DFT results

Task: estimate the DFT (LDA) result for rutile TiO2 with 1 La for Ti and 1 Ta for Ti in 8 formula units (lowest arrangement found, stress-free, space group P1, the ideal rutile cell's axes a ≤ b, single domain at 0 K and fixed strain) (remark: the same calculation in r2SCAN+rVV10 missed its lab check; the rutile cell is partly reconstructed; the cell is polar, so this may be a frozen ferroelectric's response; undoped rutile TiO2 comes out much too soft).
Answer: effective dielectric constant along the c axis over a ±1 MV/cm field range 49.2, field-induced polarization at 1 MV/cm along c (stiffer field polarity) 4.14 μC/cm², energy storage density at 1 MV/cm in the stiffer direction along the c axis 2.04 J/cm³, induced dipole moment per unit volume at 1 MV/cm along +c or −c, whichever is dielectrically softer 4.40 μC/cm² and stored energy density at 1 MV/cm along c (softer field polarity) 2.21 J/cm³